Calculated properties

With harmonic transition-state theory on r2SCAN+rVV10//rev-vdW-DF2, we obtain for the reaction CCH2CH2CH(O)CHC* + O* → CCHCH2CH(O)CHC* + OH* on W(110) (remark: the same calculation in rev-vdW-DF2 missed its lab check on barriers) a log10 of the forward rate constant in s⁻¹ (200 °C, per site at unit coverages) of -2.8, a log10 of the forward rate constant in s⁻¹ (300 °C, per site at unit coverages) of 0.0, a log10 of the forward rate constant in s⁻¹ (400 °C, per site at unit coverages) of 1.9 and a log10 of the backward rate constant in s⁻¹ (300 °C, per site at unit coverages) of 9.2.
With harmonic transition-state theory on optB88-vdW//rev-vdW-DF2, we obtain for the elementary step Ru(cyclo[CCHCHCHCHCH])(CHD)* → Ru(CHD)* + cyclo[CCHCHCHCHCH]* over Ru(10-15) (chd: 1,3-cyclohexadiene) (remark: the same calculation in rev-vdW-DF2 missed its lab check on barriers) a log10 of the forward rate constant in s⁻¹ (200 °C) of -1.3, a log10 of the forward rate constant in s⁻¹ (300 °C) of 1.2, a log10 of the forward rate constant in s⁻¹ (400 °C) of 2.9 and a log10 of the backward rate constant in s⁻¹ (300 °C, per site at unit coverages) of -0.9.
Calculations on the reaction of adsorbed cyclo[C(CHCH)CHCHCHCHCH] with adsorbed O to adsorbed cyclo[C(CCH)CHCHCHCHCH] and OH on Mo(110) with harmonic transition-state theory on optB88-vdW//rev-vdW-DF2 (remark: the same calculation in rev-vdW-DF2 missed its lab check on barriers) yield a log10 of the forward rate constant in s⁻¹ (200 °C, per site at unit coverages) of -6.2, a log10 of the forward rate constant in s⁻¹ (300 °C, per site at unit coverages) of -2.8, a log10 of the forward rate constant in s⁻¹ (400 °C, per site at unit coverages) of -0.3 and a log10 of the backward rate constant in s⁻¹ (300 °C, per site at unit coverages) of 1.7.
With harmonic transition-state theory on optB88-vdW//rev-vdW-DF2, we obtain for the reaction Ru(acac)3* → Ru(CH3C(O)CC(CH3)O)(acac)2* + H* on Al-terminated RuAl(100) precovered with 1.2 acac per nm² (1.61 nm² cell, acac: acetylacetonate) (remark: the same calculation in rev-vdW-DF2 missed its lab check on clean surfaces' barriers; the barrier may be too high, as the path starts above the reactants' lowest state; may be too fast, as any rise to the separated fragments isn't counted) a log10 of the forward rate constant in s⁻¹ (200 °C) of -11.3, a log10 of the forward rate constant in s⁻¹ (300 °C) of -7.3 and a log10 of the forward rate constant in s⁻¹ (400 °C) of -4.4.
With harmonic transition-state theory on optB88-vdW//rev-vdW-DF2, we obtain for PH3* dissociation to PH2* + H* on the RhAl(110) surface exposing both Al and Rh (remark: the same calculation in rev-vdW-DF2 missed its lab check on barriers; the saddle is mainly another motion than the bond's breaking) a log10 of the forward rate constant in s⁻¹ (200 °C) of 10.1, a log10 of the forward rate constant in s⁻¹ (300 °C) of 10.4, a log10 of the forward rate constant in s⁻¹ (400 °C) of 10.6, a log10 of the backward rate constant in s⁻¹ (300 °C, per site at unit coverages) of 6.4 and a log10 of the reaction probability per collision from the gas (300 °C) of 0.0.
Calculations on AlH3Cl(ads) → AlH2Cl(ads) + H(ads) on Al-terminated γ-TiAl(110) with harmonic transition-state theory on r2SCAN+rVV10//rev-vdW-DF2 (remark: the same calculation in rev-vdW-DF2 missed its lab check on barriers; a bond is so stretched that an adsorbate may be little more than its pieces; the slab's lower magnetic state isn't used) yield a log10 of the forward rate constant in s⁻¹ (200 °C) of 12.3, a log10 of the forward rate constant in s⁻¹ (300 °C) of 12.4, a log10 of the forward rate constant in s⁻¹ (400 °C) of 12.5 and a log10 of the backward rate constant in s⁻¹ (300 °C, per site at unit coverages) of 9.8.
With harmonic transition-state theory on rev-vdW-DF2, we obtain for splitting of Sc(CH3)Br2* into ScBr2* + CH3* on the mixed aluminum/scandium-terminated Al3Sc(111) surface (remark: this method missed its lab check on barriers) a log10 of the forward rate constant in s⁻¹ (200 °C) of 6.8, a log10 of the forward rate constant in s⁻¹ (300 °C) of 7.9, a log10 of the forward rate constant in s⁻¹ (400 °C) of 8.6 and a log10 of the backward rate constant in s⁻¹ (300 °C, per site at unit coverages) of 9.4.
Calculations on the reaction Mo(NH2)Cl5* → Mo(HCl)(NH)Cl4* on Mo/N-terminated β-Mo2N(001) with harmonic transition-state theory on rev-vdW-DF2 (remark: this method missed its lab check on barriers; only an estimate, as no saddle converged; further bonds break past the saddle) yield a log10 of the forward rate constant in s⁻¹ (200 °C) of 2.6, a log10 of the forward rate constant in s⁻¹ (300 °C) of 4.6, a log10 of the forward rate constant in s⁻¹ (400 °C) of 6.0 and a log10 of the backward rate constant in s⁻¹ (300 °C) of 7.5.
Calculations on the reaction HI* + O* → OH* + I* on Al-terminated Al3Ta(110) with harmonic transition-state theory on RPBE//rev-vdW-DF2 (remark: the path may rise further; only an estimate, as no saddle converged) yield a log10 of the forward rate constant in s⁻¹ (200 °C, per site at unit coverages) of 12.7, a log10 of the forward rate constant in s⁻¹ (300 °C, per site at unit coverages) of 12.8, a log10 of the forward rate constant in s⁻¹ (400 °C, per site at unit coverages) of 12.8 and a log10 of the backward rate constant in s⁻¹ (300 °C, per site at unit coverages) of 1.3.
With harmonic transition-state theory on rev-vdW-DF2, we obtain for the reaction Rh(acac)3* → Rh(CH3C(O)CHC(CH2)O)(acac)2* + H* on Rh(111) precovered with 1.3 acac per nm² (1.57 nm² cell, acac: acetylacetonate) (remark: this method missed its lab check on clean surfaces' barriers; may be too fast, as any rise to the separated fragments isn't counted) a log10 of the forward rate constant in s⁻¹ (200 °C) of 10.0, a log10 of the forward rate constant in s⁻¹ (300 °C) of 10.6 and a log10 of the forward rate constant in s⁻¹ (400 °C) of 10.9.
Calculations on the reaction CH2C(CH)CH2* → CH2CCH2* + CH* on Si-terminated tetragonal WSi2(112) with harmonic transition-state theory on optB88-vdW//rev-vdW-DF2 (remark: the same calculation in rev-vdW-DF2 missed its lab check on barriers; the barrier may be too low, as DFT didn't follow the whole path) yield a log10 of the forward rate constant in s⁻¹ (200 °C) of -1.5, a log10 of the forward rate constant in s⁻¹ (300 °C) of 1.1 and a log10 of the forward rate constant in s⁻¹ (400 °C) of 2.9.
With harmonic transition-state theory on r2SCAN+rVV10//rev-vdW-DF2, we obtain for the reaction Al(CH3)I2* → AlI2* + CH3* on Cu(111) (remark: the same calculation in rev-vdW-DF2 missed its lab check on barriers) a log10 of the forward rate constant in s⁻¹ (200 °C) of -1.8, a log10 of the forward rate constant in s⁻¹ (300 °C) of 0.6, a log10 of the forward rate constant in s⁻¹ (400 °C) of 2.3, a log10 of the backward rate constant in s⁻¹ (300 °C, per site at unit coverages) of 9.9 and a log10 of the reaction probability per collision from the gas (300 °C) of 0.0.
Calculations on the reaction (CH3)2NNH2* → N(CH3)2* + NH2* on Ir(111) precovered with 11.6 F per nm² (1.03 nm² cell) with harmonic transition-state theory on RPBE//rev-vdW-DF2 (remark: may be too fast, as any rise to the separated fragments isn't counted) yield a log10 of the forward rate constant in s⁻¹ (200 °C) of 5.7, a log10 of the forward rate constant in s⁻¹ (300 °C) of 7.1 and a log10 of the forward rate constant in s⁻¹ (400 °C) of 8.1.
With harmonic transition-state theory on RPBE//rev-vdW-DF2, we obtain for splitting of SiH2CH3* into CH3* + SiH2* on the mixed cobalt/silicon-terminated CoSi2(110) surface a log10 of the forward rate constant in s⁻¹ (200 °C) of -1.5, a log10 of the forward rate constant in s⁻¹ (300 °C) of 0.9, a log10 of the forward rate constant in s⁻¹ (400 °C) of 2.7 and a log10 of the backward rate constant in s⁻¹ (300 °C, per site at unit coverages) of 4.7.
With harmonic transition-state theory on RPBE//rev-vdW-DF2, we obtain for CHOH(ads) → CH(ads) + OH(ads) on C54-phase TiSi2(111) with Si termination a log10 of the forward rate constant in s⁻¹ (200 °C) of 9.6, a log10 of the forward rate constant in s⁻¹ (300 °C) of 10.2, a log10 of the forward rate constant in s⁻¹ (400 °C) of 10.7 and a log10 of the backward rate constant in s⁻¹ (300 °C, per site at unit coverages) of -3.2.
With harmonic transition-state theory on r2SCAN+rVV10//rev-vdW-DF2, we obtain for splitting of Ti(CH3)Cl* into TiCl* + CH3* on the mixed nitrogen/titanium-terminated TiN(100) surface (remark: the same calculation in rev-vdW-DF2 missed its lab check on barriers) a log10 of the forward rate constant in s⁻¹ (200 °C) of -4.3, a log10 of the forward rate constant in s⁻¹ (300 °C) of -1.2, a log10 of the forward rate constant in s⁻¹ (400 °C) of 1.0 and a log10 of the backward rate constant in s⁻¹ (300 °C, per site at unit coverages) of 9.4.
Calculations on the reaction Al(N(CH3)2)2(iPr-amd)* → Al(N(CH3)2)(iPr-amd)* + N(CH3)2* on Al/Ni-terminated NiAl(110) (iPr-amd: N,N'-diisopropylacetamidinate) with harmonic transition-state theory on r2SCAN+rVV10//rev-vdW-DF2 (remark: the same calculation in rev-vdW-DF2 missed its lab check on barriers) yield a log10 of the forward rate constant in s⁻¹ (200 °C) of 8.9, a log10 of the forward rate constant in s⁻¹ (300 °C) of 9.5, a log10 of the forward rate constant in s⁻¹ (400 °C) of 9.9, a log10 of the backward rate constant in s⁻¹ (300 °C, per site at unit coverages) of 5.6 and a log10 of the reaction probability per collision from the gas (300 °C) of 0.0.
With harmonic transition-state theory on RPBE//rev-vdW-DF2, we obtain for the reaction CH3C(O)CCCH2* → CH3CCCCH2* + O* on Ru/Si-terminated CsCl-type RuSi(110) a log10 of the forward rate constant in s⁻¹ (200 °C) of 0.8, a log10 of the forward rate constant in s⁻¹ (300 °C) of 3.0, a log10 of the forward rate constant in s⁻¹ (400 °C) of 4.5 and a log10 of the backward rate constant in s⁻¹ (300 °C, per site at unit coverages) of 9.6.
Calculations on the reaction MoF5* + SiH3* → MoF4* + SiH3F* on Si-terminated hexagonal MoSi2(10-11) with harmonic transition-state theory on RPBE//rev-vdW-DF2 (remark: the surface itself rearranges; the barrier may be too low, as DFT didn't follow the whole path) yield a log10 of the forward rate constant in s⁻¹ (200 °C, per site at unit coverages) of 3.5, a log10 of the forward rate constant in s⁻¹ (300 °C, per site at unit coverages) of 5.3, a log10 of the forward rate constant in s⁻¹ (400 °C, per site at unit coverages) of 6.5 and a log10 of the backward rate constant in s⁻¹ (300 °C, per site at unit coverages) of 2.1.
Calculations on SiCl2* -> SiCl* + Cl* on δ-Ni2Si(100) with Ni termination, in the b < a < c setting with harmonic transition-state theory on r2SCAN+rVV10//rev-vdW-DF2 (remark: the same calculation in rev-vdW-DF2 missed its lab check on barriers) yield a log10 of the forward rate constant in s⁻¹ (200 °C) of 10.9, a log10 of the forward rate constant in s⁻¹ (300 °C) of 11.2, a log10 of the forward rate constant in s⁻¹ (400 °C) of 11.4, a log10 of the backward rate constant in s⁻¹ (300 °C, per site at unit coverages) of 10.8 and a log10 of the reaction probability per collision from the gas (300 °C) of 0.0.
With harmonic transition-state theory on r2SCAN+rVV10//rev-vdW-DF2, we obtain for the reaction AlCl2F* → AlCl2* + F* on Al/Co-terminated CoAl(110) (remark: the same calculation in rev-vdW-DF2 missed its lab check on barriers; no saddle was found on the path; the slab's lower magnetic state isn't used) a log10 of the forward rate constant in s⁻¹ (200 °C) of 8.2, a log10 of the forward rate constant in s⁻¹ (300 °C) of 9.2, a log10 of the forward rate constant in s⁻¹ (400 °C) of 10.0, a log10 of the backward rate constant in s⁻¹ (300 °C, per site at unit coverages) of 13.1 and a log10 of the reaction probability per collision from the gas (300 °C) of 0.0.
Calculations on the reaction SiH3SiH2SiH2* → SiH3SiH2* + SiH2* on Si-terminated MnP-type RhSi(011) (axes b < a < c) with harmonic transition-state theory on optB88-vdW//rev-vdW-DF2 (remark: the same calculation in rev-vdW-DF2 missed its lab check on barriers; the saddle has no imaginary mode on a rigid slab) yield a log10 of the forward rate constant in s⁻¹ (200 °C) of 8.5, a log10 of the forward rate constant in s⁻¹ (300 °C) of 9.3 and a log10 of the forward rate constant in s⁻¹ (400 °C) of 10.0.
With harmonic transition-state theory on RPBE//rev-vdW-DF2, we obtain for SiH3N(CH3)2* → SiH2N(CH3)2* + H* on the Si-terminated TaSi2(10-12) surface a log10 of the forward rate constant in s⁻¹ (200 °C) of 12.4, a log10 of the forward rate constant in s⁻¹ (300 °C) of 12.5, a log10 of the forward rate constant in s⁻¹ (400 °C) of 12.7, a log10 of the backward rate constant in s⁻¹ (300 °C, per site at unit coverages) of 8.1 and a log10 of the reaction probability per collision from the gas (300 °C) of -2.4.
Calculations on SiHF* → SiH* + F* on the Si-terminated NiSi2(111) surface with harmonic transition-state theory on RPBE//rev-vdW-DF2 yield a log10 of the forward rate constant in s⁻¹ (200 °C) of 4.7, a log10 of the forward rate constant in s⁻¹ (300 °C) of 6.1, a log10 of the forward rate constant in s⁻¹ (400 °C) of 7.1 and a log10 of the backward rate constant in s⁻¹ (300 °C, per site at unit coverages) of 3.8.
Calculations on the reaction SiHCH3* → CH3* + SiH* on Ni(111) with harmonic transition-state theory on r2SCAN+rVV10//rev-vdW-DF2 (remark: the same calculation in rev-vdW-DF2 missed its lab check on barriers) yield a log10 of the forward rate constant in s⁻¹ (200 °C) of 1.0, a log10 of the forward rate constant in s⁻¹ (300 °C) of 3.0, a log10 of the forward rate constant in s⁻¹ (400 °C) of 4.4 and a log10 of the backward rate constant in s⁻¹ (300 °C, per site at unit coverages) of 7.2.
With harmonic transition-state theory on r2SCAN+rVV10//rev-vdW-DF2, we obtain for the reaction ring-C6* → chain-C6* on Al-terminated Al3Ti(110) (chain-C6: a chain of bare carbon atoms, ring-C6: a ring of bare carbon atoms) (remark: the same calculation in rev-vdW-DF2 missed its lab check on barriers; the surface itself rearranges) a log10 of the forward rate constant in s⁻¹ (200 °C) of 5.8, a log10 of the forward rate constant in s⁻¹ (300 °C) of 7.2, a log10 of the forward rate constant in s⁻¹ (400 °C) of 8.2 and a log10 of the backward rate constant in s⁻¹ (300 °C) of -1.8.